compound  space group  system  measured  functional  remark  result
[Cd(C6H5O2)(H2O)4]⁺(aq)  -  distorted octahedral, singlet, ligand bound by 1 phenolic O and 1 phenolic OH, protonated at coordinated phenolic O; ligand, in any protonation state: catecholate  -  B3LYP-D4/C-PCM with no outer waters  -  phenolic O–Cd bond distance 2.182 Å; bond length from Cd to the ligand's phenolic OH 2.412 Å; shortest Cd–O(aqua) bond length 2.333 Å; maximum Cd–O(water) bond length 2.383 Å
amorphous HfO2 with 6.7 F per nm²  -  C atom (bonded to 2 H, C and Al; C-C 1.54 Å, C-Al 1.96 Å) of intact adsorbed AlEt3, coverage 0.84 per nm²  -  r2SCAN ΔSCF on r2SCAN+rVV10 geometries  its lab check passed, but had no case like this; one small patch, and a learned potential made the glass; the surface is metastable, as it has a lower form  BE(C 1s) relative to E_vac of the surface prior to adsorption (single-line experimental calibration) 288.47 eV
gas-phase dissociative ionization e⁻ + Mo(CO)5(thf) → Mo(CO)4(thf) + CO⁺ + 2 e⁻  -  thf: tetrahydrofuran  -  r2SCAN-D4//ωB97X-D3(BJ)  not checked against measurements  thermochemical threshold at 0 K 15.41 eV
magnesium oxide (MgO)  -  complex formed by a substitutional N impurity at the O site and a substitutional Sc impurity at the Mg site, charge 0, atom: Sc with 1 N at 2.00 Å and 5 O at 2.14 to 2.22 Å, part of the defect  -  r2SCAN ΔSCF  such values missed their lab check, which had only other elements  Sc 2p core-level binding energy shift relative to substitutional Sc on the Mg site in charge state +1 -1.53 eV; initial-state contribution to the Sc 2p core-level shift relative to substitutional Sc on the Mg site in charge state +1 -1.36 eV; final-state contribution to the Sc 2p core-level shift relative to Sc on the Mg site in charge state +1 -0.17 eV
gas-phase ligand-exchange intermediate (reactants WO2Cl2 + AlH(CH3)2, products WH(O)2Cl + Al(CH3)2Cl)  -  singlet, with both the old and the new bonds  -  ωB97X-D3(BJ)  -  ΔS with respect to the free reactants at 298 K and 1 bar -171.4 J/(mol K); W–Al distance for the extra bond between the two reactants 3.09 Å; Mayer bond order for the additional inter-reactant W-Al bond 0.17; Σq_Hirshfeld (atoms of reactant 1) -0.09 e
gaseous GaMe2(SiH3)  -  name: dimethyl(silyl)gallium  -  binary-encounter-Bethe (BEB) theory on G0W0 levels//ωB97X-D3(BJ)  not checked against measurements  ⟨σ_ion v⟩ for Maxwellian electrons at kT_e = 2 eV 4.4e-16 m³/s; ⟨σ_ion v⟩ for Maxwellian electrons at kT_e = 3 eV 3.5e-15 m³/s; ⟨σ_ion v⟩ for Maxwellian electrons at kT_e = 5 eV 2.2e-14 m³/s; ⟨σ_ion v⟩ for Maxwellian electrons at kT_e = 10 eV 1.1e-13 m³/s
beta-gallium oxide  C2/m  complex formed by a substitutional Mg impurity at the Ga site and a substitutional N impurity at the O site, charge +3, spin 1/2, on the O site with 3 Ga at a mean 1.91 Å and the Ga site with 6 O at a mean 2.00 Å, about C1 symmetry, nucleus: Ga with 3 O at 1.78 to 1.81 Å and 1 N at 2.17 Å, 2.17 Å from the atom with the most spin  -  HSE06 hybrid DFT  the isotropic part lacks core polarization  ⁶⁹Ga A-tensor eigenvalue of least magnitude -22.3 MHz; intermediate-magnitude principal value of the ⁶⁹Ga hyperfine tensor -31.3 MHz; ⁶⁹Ga A-tensor eigenvalue of largest magnitude -34.3 MHz
MoOCl3(ads) → MoCl3(ads) + O(ads) on Mo(110) at a Zn precoverage of 14.3 nm⁻²  -  1.12 nm² cell  -  harmonic transition-state theory on RPBE//rev-vdW-DF2  may be too fast, as any rise to the separated fragments isn't counted  log10 of the forward rate constant in s⁻¹ at 200 °C -5.8; log10 of the forward rate constant in s⁻¹ at 300 °C -2.5; log10 of the forward rate constant in s⁻¹ at 400 °C -0.2; log10 of the reaction probability per incident gas molecule at 300 °C -17.7
low-cristobalite SiO2(101) (single-silanol coverage: 4.9 nm⁻²)  -  band of the Si-O stretch of OH bonded to Si (mixed with the motion of the slab's own bonds; bend of OH bonded to Si; the higher in wavenumber of 2 such; 2 modes per cell) at the reacting site after the step O-MoCl4* + N2H4 → O-MoCl3(NHNH2)* + HCl (earlier: MoCl5 binds at O-H and loses Cl as HCl), 1.6 nm² cell  -  r2SCAN+rVV10  such values missed their lab check in r2SCAN+rVV10; the product may have lower forms  lowest harmonic frequency in the band 982 cm-1; position of the band's highest-lying mode in the harmonic approximation 994 cm-1
silicon carbodiimide nitride (Si2CN4)  Aea2  substitutional Pd impurity at the C site  -  r2SCAN meta-GGA  the spin is unsure  number of singly occupied orbitals in the +1 charge state 3; number of singly occupied orbitals in the -1 charge state 1; number of singly occupied orbitals in the -2 charge state 2; number of singly occupied orbitals in the -3 charge state 1
O2 on unpassivated, bare Ni(100)  -  coverage 1.04 per nm², intact  -  r2SCAN+rVV10  at best metastable, as a reacted form is lower in r2SCAN+rVV10  shortest bond length between an O atom of the adsorbate and an Ni atom of the surface 2.03 Å; largest change in O-O bond length on adsorption 0.160 Å
tetragonal (P42/nmc) ZrO2 with Sc on 6.25% of the cation sites and H on 3.12% of the anion sites  -  stress-free, one quasi-random Zr30Sc2O62H2 cell  -  HSE06 on r2SCAN+rVV10 geometries  not checked against measurements  offset of the highest occupied level from that of the polar Pca2_1 phase, aligned at the anions 0.15 eV; CBM relative to the polar Pca21 phase's CBM, anion-aligned 0.09 eV
aluminum nitride (AlN)  -  substitutional Cr impurity at the Al site, net spin 4 μB at charge -1 and 5 μB at charge -2  -  DD-r2SCAN  -  configuration-coordinate difference ΔQ between the q = -1 and q = -2 equilibrium geometries 1.54 amu^½ Å; ΔR_max between charge states -1 and -2 0.22 Å
amorphous In-Ga oxide (In:Ga = 2:1)  -  O atom (bonded to 4 In; 3.06 Å from the defect) at interstitial H (charge -1; as a hydroxyl; nearest metals In at 2.6 Å, In at 2.6 Å, In at 2.8 Å, In at 2.9 Å and In at 3.3 Å)  -  r2SCAN meta-GGA  such values missed their lab check; a learned potential made the glass; metals trap two of the electrons, and in HSE06 such forms are almost never as stable as charge +1; the sign means little, as η is near 1  C_Q(¹⁷O) 2.72 MHz; quadrupolar asymmetry 0.93
cubic yttrium oxide  Ia-3  complex formed by a substitutional Si impurity at the Y site and the O self-interstitial, charge -1, C1 symmetry, local vibrational mode: the 3rd highest of 5 found about its light atoms, mainly a stretch of O-Si  -  HSE06 at r2SCAN's lattice  its lab check passed, but had no case like this  mode frequency (harmonic) 877 cm-1
a-Ga-Zn-O (cation ratio Ga:Zn = 1:2)  -  Zn atom (neighbours O at 1.95, 1.97, 1.97, 2.12 and 2.37 Å; nearest metal Zn at 2.69 Å; 4.79 Å from the defect) at an O vacancy holding one H (charge 0; as H on metal; the missing O was bonded to 1 Ga and 2 Zn; nearest metals Zn at 1.2 Å, Ga at 1.7 Å, Zn at 2.5 Å, Zn at 3.3 Å and Ga at 3.4 Å)  -  r2SCAN meta-GGA  a learned potential made the glass; it may ionize in a larger cell; this form is never the stable one in HSE06  integrated s spin density within the atom's PAW sphere 0.004 electrons; α minus β p-electron population in the atom's PAW sphere 0.003 electrons; d spin density integrated over the atom's PAW sphere 0.003 electrons
amorphous In-Ga-Zn oxide (In:Ga:Zn = 4:1:1)  -  O atom (bonded to 3 In; 3.39 Å from the defect) at interstitial H (charge -1; as a hydroxyl; nearest metals In at 2.6 Å, In at 2.6 Å, In at 2.7 Å, Ga at 3.1 Å and In at 3.1 Å)  -  HSE06 on r2SCAN geometries  such values missed their lab check; a learned potential made the glass; metals trap two of the electrons, and in HSE06 such forms are almost never as stable as charge +1; includes a lasting rearrangement of the glass  C_Q(¹⁷O) 5.20 MHz
gas-phase dissociative electron attachment e⁻ + SiCl2(OSiMe3) → SiCl2 + OSiMe3⁻  -  -  -  CCSD(T)//ωB97X-D3(BJ)  not checked against measurements  thermochemical threshold at 0 K 0.89 eV
clean TiN(100)  -  Ti atom (in Cl3Ti; bonded to 3 Cl, and to N and Ti of the surface) of the adsorbed product of the step TiCl4 → TiCl3* + Cl*, coverage 0.86 per nm²  -  r2SCAN ΔSCF on r2SCAN+rVV10 geometries  its lab check passed, but had no case like this; not fully relaxed in its magnetic state; the product may have lower forms; may include a change of magnetic state; less sure for a transition metal in a compound  XPS chemical shift of Ti 2p3/2 from the substrate component -1.03 eV; final-state component of the Ti 2p3/2 CLS (referenced to the substrate line) -1.14 eV
polar orthorhombic (Pca21) HfO2 with Na on 6.25% of the cation sites and compensating vacancies on 4.69% of the O sites  -  stress-free, one quasi-random Hf30Na2O61 cell  -  DFT-LDA  not checked against measurements; the polar phase is strongly distorted  orientationally averaged ε_∞ 4.95
clean p(2×2)-reconstructed Si(100) surface with asymmetric dimers  -  band of the C-H stretch of CH bonded to two C and Hf (5 modes per cell) at the reacting site after the step HfCp(NMe2)3 → Hf(C5H5)(NMe2)2* + NMe2*, 1.2 nm² cell  -  rev-vdW-DF2  not checked against measurements; the product may have lower forms  surface-normal component of the infrared intensity per cell 4.4 km/mol
protonolysis reaction Al(CH3)3(g) + PH3(g) → Al(CH3)2(PH2)(g) + CH4(g)  -  -  -  PW6B95-D3(BJ)//ωB97X-D3(BJ)  the same calculation in ωB97M-V missed its lab check on activation energies  enthalpy of activation at 298 K (singlet pathway, from separated reactants) 77.2 kJ/mol
TiN/o-Hf0.5Zr0.5O2/TiN stack in short circuit ((001)-oriented Pca2_1 film, Ti-terminated (111) electrodes)  -  8 cation planes thick, ordered alloy, rock-salt TiN strained to fit the film, abrupt single-domain model, polarization counted from cubic fluorite, polarized from bottom to top, with one added O atom in the top electrode, one per 79 Å², neutral cell  -  RPBE on r2SCAN+rVV10 geometries  not checked against measurements; an electrode reconstructed; the defect may be spread over several sites; the film became distorted at an interface  ΔE_f(added O), O2 reference at 0 K, uncorrected -4.09 eV
amorphous In-Ga-Zn oxide (In:Ga:Zn = 3:2:1)  -  O atom (neighbours Ga at 1.83 Å (which has 4 O), In at 2.10 Å (6 O), In at 2.13 Å (6 O); 2.52 Å from the defect) at interstitial H (charge -1; as H on metal; nearest metals Ga at 1.7 Å, Zn at 1.7 Å, Ga at 2.4 Å, In at 2.9 Å and In at 2.9 Å)  -  r2SCAN meta-GGA  not checked against measurements; a learned potential made the glass; usually not the lowest form at this charge; without the cell's charged background, about 0.2 eV higher per unit of positive charge; with the core hole its sign may differ  initial-state ΔBE(O 1s) vs. the O mean in the defect-free film -0.14 eV; initial-state contribution to the O 1s binding energy shift, referenced to the same atom with no defect present -0.59 eV
the reaction HfH(NH2)Cl* → HfHCl* + NH2* on Hf/N-terminated HfN(100)  -  -  -  RPBE//rev-vdW-DF2  -  activation energy from the adsorbed reactant 1.17 eV
the transition state of the gas-phase oxidative addition RhCp(CO) + HF → RhHCpF(CO)  -  singlet path  -  ωB97X-D3(BJ)  -  r_F–H (breaking bond) 1.33 Å; MBO(F–H) for the breaking bond 0.33; distance between the Rh and F atoms of the bond being made 2.10 Å; Mayer bond order of the incipient Rh···F bond 0.39; distance between the Rh and H atoms of the bond being made 1.59 Å; Mayer bond order of the incipient Rh···H bond 0.58
interstitial H in amorphous In2O3 (in cells of 150 atoms)  -  mean over sites, Fermi level at the conduction band minimum, against ½H2  -  HSE06 hybrid DFT  a learned potential made the glass; not checked against measurements; some of its traps are shallow in r2SCAN, and may ionise in a larger cell  formation energy of the defect in the -1 charge state 1.34 eV
bilayer of GaSe-type In2SSe (S-In-In-Se from the bottom) in AbbA BaaB stacking  -  sites lettered from the bottom, anions in capitals  -  optB86b-vdW  not checked against measurements  VBM relative to the vacuum level above -5.861 eV; CB edge position vs. top vacuum level -4.691 eV
germanium (Ge)  -  substitutional Ti atom  Ge (Fd-3m): defect level above the valence band 0.028 eV (for Ti, single acceptor, 0/-, substitutional, corrected for Poole-Frenkel effect, DLTS), defect level above the valence band 0.028 eV (for Ti, single acceptor 0/-, substitutional, corrected for Poole-Frenkel effect, DLTS)  HSE06 hybrid DFT  an unsure finite-size correction; spin-orbit coupling matters here, and is left out; less sure for a partly filled d or f shell; this method missed its lab check  (0/-1) CTL above the VBM 0.40 eV; (0/-1) CTL below the CBM 0.36 eV
AlH(CH3)2Cl* + TiCl3* -> Ti(CH3)Cl3* + AlH(CH3)Cl* on Al-terminated Al3Ti (110)  -  -  -  optB88-vdW//rev-vdW-DF2  the same calculation in rev-vdW-DF2 missed its lab check; a lower path, on which other bonds change too, may exist  activation energy E_a (reference: reactants adsorbed separately) 0.81 eV
Mg atom occupying an Ti site in amorphous TiB2  -  mean over sites  -  r2SCAN meta-GGA  not checked against measurements; a learned potential made the glass  E_f of the substitutional defect relative to bulk Mg and bulk Ti 2.12 eV
H_i in amorphous InGaZnO4 with a low mass density of 5.53 g/cm³  -  168-atom sample no. 8  -  DD-PBE0 + transition-state theory with r2SCAN prefactors  a learned potential made the glass; the activation energy is too high, to judge by measurements  Arrhenius pre-exponential of the diffusivity as log10(D_0 in cm²/s), q = +1, T = 100–400 °C -1.2